Computed values

formula	space group	system	method	remark	result
Li2TiTeO6	R3, rhombohedral	Li-site Mn (Mn_Li) (3-fold site), sublattice concentration 1/8	hybrid DFT (HSE06)	doubtful: it includes the strain energy of another functional's geometry	ΔE_sub 1.65 eV
CsRb3TeSSe4	Cm	-	DFT (PBEsol)	-	hole eff. mass (directional harmonic avg.) 1.646 m_e; energy of mixing ΔE_mix (reference states: Rb4TeSSe4 and Cs4TeSSe4, both in space group Cm) -0.280 meV per atom
Cd3S2Se (10-10)	P6_3mc, hexagonal	3.6 Å slab	DFT (r2SCAN)	-	CBM depth below vacuum 3.61 eV
HfTi3Zn4	P4/mmm, tetragonal	neutral Hf vacancy (V_Hf), simulation box of 32 atoms	TPSS	doubtful: the moment doesn't fit the electron count, so bands are partly filled on this k-mesh	total spin magnetic moment of the cell 0.623 μB; maximum local spin moment 0.075 μB
Y6In2N (111)	Fm-3m, cubic	22.1 Å slab	r²SCAN+D3(BJ)-ATM	-	work function 3.58 eV
La8As3PS4	R-3m, rhombohedral	neutral As self-interstitial (As_i), simulation box of 32 atoms	DFT (PBEsol)	doubtful: a label or description may not fit the structure that was computed	electronic DOS in a window of about ±0.4 eV centered on the Fermi energy 0.309 states/eV per atom
ScPd5Si	P4/mmm, tetragonal	neutral Sc vacancy (V_Sc), 28-site supercell, all Δμ = 0 relative to the elemental phases	N12	doubtful: it includes the strain energy of another functional's geometry	formation energy E_f 5.01 eV
MgZn3Se2TeS	Cm	-	hybrid DFT (HSE06)	-	theoretical VBM–CBM gap 2.22 eV